Compound; Space group; System; Theory; Remark; Result
low-density non-crystalline InGaZnO4 (mass density 5.24 g/cm³); -; "O atom (neighbours Ga at 1.80 Å (which has 2 O), Ga at 1.86 Å (4 O), Zn at 2.04 Å (4 O); 3.03 Å from the defect) at an O vacancy holding one H (charge 0; as H on metal; the missing O was bonded to 2 Ga and 1 Zn; nearest metals Ga at 2.1 Å, Ga at 2.5 Å, Zn at 2.7 Å, Ga at 3.4 Å and In at 3.4 Å)"; LAK on r2SCAN geometries; "a learned potential made the glass; this form is never the stable one in HSE06"; "net s spin on the atom (in its PAW sphere) 0.006 electrons; net p spin on the atom (in its PAW sphere) 0.083 electrons"
amorphous ZrF4; -; reaction Zr* + 4 F* + 2 NH3(g) → Zr vacancy + ZrF4(NH3)2(g) at a top Zr atom (originally bonded to 6 F), 1.39 nm² supercell; rev-vdW-DF2//r2SCAN+rVV10; "not checked against measurements; one site of one small amorphous model"; overall reaction energy per atom removed 0.71 eV
zinc-blende GaP; F-43m; vacancy of Ga, net spin 2 μB at charge -1 and 1 μB at charge -2; HISS; such values missed their lab check; "relaxation energy (charge -1, from the geometry of charge -2) 0.28 eV; Huang Rhys factor (charge -1, from the geometry of charge -2) 16; effective phonon energy (charge -1, along the -1/-2 configuration coordinate) 17 meV; relaxation energy (charge -2, from the geometry of charge -1) 0.36 eV; Huang Rhys factor (charge -2, from the geometry of charge -1) 19; effective phonon energy (charge -2, along the -1/-2 configuration coordinate) 18 meV"
reaction of Si(OH)3(OB(OH)2) with H2O2 in water to form B(OH)3 and Si(OH)3(OOH); -; 1 M undissociated species in pure water, implicit solvent only; DLPNO-CCSD(T)/CBS//B3LYP-D4 plus ωB97M-V/SMD solvation; checked against only a few measurements; Gibbs energy of reaction at 25 °C 13.2 kJ/mol
α-cristobalite SiO2(101) with 4.9 single silanols per nm²; -; "etch step (*O)SiCl3 + HCl(g) + H2O(g) → *OH + H2O(g) + SiCl4(g) (HCl breaking the last Si-O back bond, with H2O as the proton's relay; once the site has reacted with 2 HCl), 1.63 nm² cell"; r2SCAN+rVV10; "a proton is already shared or passed in the adsorbed state; other bonds change too; the saddle covers only a later part of the step; the saddle covers only part of the step"; zero-point correction to the activation barrier (from the adsorbed state) -0.06 eV
otherwise bare InSb(110); -; reaction H* + H* → H2(g) (recombinative desorption) at two top atoms that face each other across a trough (In-H and Sb-H), 1.80 nm² supercell; rev-vdW-DF2//r2SCAN+rVV10; not checked against measurements; "reaction energy (to the separated products) -0.71 eV; reaction energy (to the adsorbed products, before desorption) -0.76 eV; desorption energy of the gaseous product 0.06 eV"
amorphous C96H54 (a-C:H, [H] = 36 at.%); -; reaction C=C + HBr → C(Br)-CH of one molecule with one C=C bond, at one 1.34 Å bond picked for a low transition state, with the attacked C bonded to 3 C, and the double bond's other C to 1 H and 2 C at angles of 119° and 126° to the bond; rev-vdW-DF2 on r2SCAN+rVV10 geometries; "not checked against measurements; the glass is a bond-switching model"; energy of the molecule beside the bond before it reacts (relative to the free gas and the empty glass) -0.01 eV
the reaction SiH4* + I* → SiH3* + HI* on Si-terminated Mo5Si3(110); -; -; harmonic transition-state theory on RPBE//rev-vdW-DF2; "the barrier may be too low, as DFT didn't follow the whole path; a much lower path may exist"; "log10 of the forward rate constant in s⁻¹ (200 °C, per site at unit coverages) -8.7; log10 of the forward rate constant in s⁻¹ (300 °C, per site at unit coverages) -4.7; log10 of the forward rate constant in s⁻¹ (400 °C, per site at unit coverages) -1.9; log10 of the backward rate constant in s⁻¹ (300 °C, per site at unit coverages) 6.0"
4H-carborundum; -; magnesium-on-silicon substitution adjacent to a beryllium-on-silicon substitution, 4H polytype, charge -2, on the Si site with 4 C at 1.88 to 1.89 Å, atom: C with 1 Be at 1.77 Å, 2 Si at 1.84 to 1.85 Å and 1 Mg at 2.18 Å, 1.8 Å from the defect; r2SCAN; the ground state's spin is unsure; "Bader charge of C (ground state) -2.29 e; change in the Bader charge of C (from the perfect crystal) 0.44 e"
zircon-type hafnium(IV) silicate; -; oxygen vacancy adjacent to a boron-on-silicon substitution, charge 0, spin 1/2, about Cs symmetry, nucleus: Hf with 8 O at 2.12 to 2.29 Å, 6.58 Å from the atom with the most spin; PBEsol on HSE06 geometries; "hardly checked against measurements for such a metal; the orbital term is left out, and may be large; the isotropic part lacks core polarization"; "isotropic ¹⁷⁷Hf hyperfine coupling a 21.9 MHz; axial ¹⁷⁷Hf hyperfine coupling b (A∥ = a + 2b) 0.70 MHz"
hafnium zirconate (HfZrO4); Pc; yttrium-on-hafnium substitution adjacent to a fluorine-on-oxygen substitution, polar orthorhombic phase, Hf and Zr in alternate (001) planes, charge -1, spin 1/2, on the O site with 1 Hf and 2 Zr at a mean 2.11 Å, about C1 symmetry, nucleus: Hf with 7 O at 2.05 to 2.25 Å, 3.23 Å from the atom with the most spin; HSE06; "hardly checked against measurements for such a metal; this charge is never the stable one; the isotropic part lacks core polarization"; "isotropic ¹⁷⁷Hf hyperfine coupling a -8.11 MHz; axial ¹⁷⁷Hf hyperfine coupling b (A∥ = a + 2b) 3.16 MHz"
Si-site C complexed with F in the vicinity of the interface between SiO2 and basal-plane 4H-SiC; -; 3.2 Å deep in 4H-SiC, interface 1, Si-face (0001) 4H-SiC/SiO2; HSE06; "one site in one model; its depth differs with its charge"; "net spin moment (charge state 0) 1 μB; largest Hirshfeld spin of one atom, on C (charge state 0) 0.47 μB"